r²SCAN on r²SCAN+rVV10 geometries gives an F atom (bonded to W; one of 6 alike) of intact adsorbed WF6 on non-crystalline Si$_{3}$N$_{4}$ with 4.3 F and 4.3 NH terminations per nm² (coverage 0.86 per nm²) (remark: one small patch, and a learned potential made the glass; the surface is metastable, as it has a lower form; at best metastable, as a reacted form is lower; less sure, as electrons probably drifted into a level that the hole pulls down) a Bader charge of F (with the core hole, counting its charge) of 0.06 e and an adsorbate's gain of Bader electrons with the core hole (which overstates the charge transfer) of 0.24. r²SCAN on r²SCAN+rVV10 geometries gives an F atom (bonded to Mo; F-Mo 1.82 Å; one of 4 alike) of intact adsorbed MoF6 on fluorinated monoclinic HfO$_{2}$($\bar{1}$11) with a surface F density of 18.3 × 10¹⁴ cm⁻² (coverage 0.76 per nm²) (remark: the surface is metastable, as it has a lower form; a bond of the surface opens) a Bader charge of F (ground state) of -0.51 e and a range of the initial-state F 1s shifts over the like atoms (highest less lowest) of 0.07 eV.